First-principles data

C14H12BrNO (P21, #4) / r2SCAN+rVV10 / effective electron mass at 4° to the a direction: 3.3 mₑ / electron effective mass along b: 8.4 mₑ / me* (4° from c*): 11 mₑ
K3TeS2 (P-62m, #189) / r2SCAN+rVV10 shifted to the HSE06 gap / refractive index extrapolated to infinite wavelength: 2.02 / high-frequency dielectric constant: 4.07 / refractive index at 589 nm: 2.28 / long-wavelength refractive-index anisotropy: 0.669 / Δn at 589 nm: 1.164 / direct absorption onset at α = 1 μm⁻¹: 2.66 eV
C13H9N3O5 (P21, #4) / r2SCAN+rVV10 / mean Bader basin volume V_Bader of C: 9.7 Å^3 / mean Bader basin volume V_Bader of H: 5.4 Å^3 / mean Bader basin volume V_Bader of O: 16.1 Å^3 / mean Bader basin volume V_Bader of N: 9.0 Å^3
Hf2PdCu (P4/mmm) / r2SCAN / Hf 5d orbital occupancy per atom: 3.1 / occupied Hf 5d band centre relative to EF: -2.47 eV / Pd 4d orbital occupancy per atom: 9.1 / occupied Pd 4d band centre relative to EF: -4.11 eV / Cu 3d orbital occupancy per atom: 9.6 / occupied Cu 3d band centre relative to EF: -3.49 eV
Ba2ScNpSe6 (P21/c, #14) / r2SCAN+rVV10 / mean Bader basin volume V_Bader of Ba: 27.7 Å^3 / mean Bader basin volume V_Bader of Sc: 10.7 Å^3 / mean Bader basin volume V_Bader of Np: 19.1 Å^3 / mean Bader basin volume V_Bader of Se: 34.3 Å^3
LiFeO2 (Pna21) / r2SCAN+U / electron effective mass mn* (density of states): 17 mₑ / conduction band effective density of states Nc at 300 K: 1.8e+21 cm⁻³ / energy distance to the next-lowest conduction band with the same spin orientation: 0.00 eV / effective mass of a hole (m*h): 3.7 mₑ / valence band DOS mass: 4.0 mₑ / VB effective density of states at 300 K: 2e+20 cm⁻³
In2AlP3 (I-4m2, #119) / r2SCAN shifted to the HSE06 gap / calculated optical absorption onset relative to Eg: 0.06 eV / direct absorption onset at α = 10 μm⁻¹: 3.06 eV / coefficient of direct absorption for 589 nm light: 0.39 per μm / ideal solar cell efficiency for a 0.5 μm thick absorber with direct absorption only: 18.4 %
Ba2SnF8 (C2/m) / r2SCAN / electric field gradient Vzz at Ba: 12.3 ×10²¹ V/m² / asymmetry parameter η of the Ba EFG tensor: 0.22 / magnitude of the Ba quadrupole coupling constant: 70.2 MHz / max. NQR freq. (Ba): 35.4 MHz / electric field gradient Vzz at Sn: -7.37 ×10²¹ V/m² / asymmetry parameter η of the Sn EFG tensor: 0.44
KAgCoCl5 (C2/c, #15) / r2SCAN+U+rVV10 / electron effective mass along the c axis: 0.55 mₑ
FrBe2F5 (C2) / r2SCAN / nearest-neighbour Be–F distance: 1.49 Å / nearest-neighbour Fr–F distance: 3.03 Å
Cu4Au4In (I4/m) / r2SCAN / incompressibility: 127 GPa
Ag2VF6 (P21/c) / HSE06 / size of the largest magnetic moment inside any vanadium atomic sphere: 0.77 Bohr magnetons
HfZrAu4 (P4/mmm) / r2SCAN (remark: elastically unstable) / mass per unit volume: 15.8 g/cm³
Fr4O5At (I4, #79) / r2SCAN+rVV10 / electron effective mass mn* (density of states): 4.6 mₑ / conduction band effective density of states Nc at 300 K: 2.5e+20 cm⁻³ / energy distance to the next-lowest conduction band with the same spin orientation: 0.00 eV / effective mass of a hole (m*h): 14 mₑ / valence band DOS mass: 12 mₑ / VB effective density of states at 300 K: 1e+21 cm⁻³
Sr2MgPd2 (C2/m, #12) / r2SCAN / R at λ = 450 nm: 45 % / R at λ = 550 nm: 51 % / R at λ = 633 nm: 58 % / R at λ = 650 nm: 58 %
RhIr2O6 (P321) / r2SCAN / Bader partial charge averaged over Rh sites: 1.58 e / Bader partial charge averaged over Ir sites: 1.89 e / Bader partial charge averaged over O sites: -0.89 e